DFT results

## first-order saddle point on the gas-phase protolysis pathway from Si(NH2)3(OCH3) + NH3 to Si(NH2)4 + CH3OH, singlet path
ωB97X-D3(BJ) results
distance between the H and O atoms of the bond being made: 1.28 Å
MBO of the forming H–O bond: 0.38

## intermediate of the gas-phase protolysis Pt(acac)2 + (CH3)3CNH2 → Pt((CH3)3CNH)(acac) + Hacac, singlet, whose only reacting bonds are the old H-N and the new Pt-N, off the path; Hacac: acetylacetone (enol), acac: acetylacetonate
ωB97X-D3(BJ) results
H-O internuclear distance for the bond formed in going from reactants to products: 1.94 Å
bond order (Mayer) of the H–O bond formed on going from reactants to products: 0.08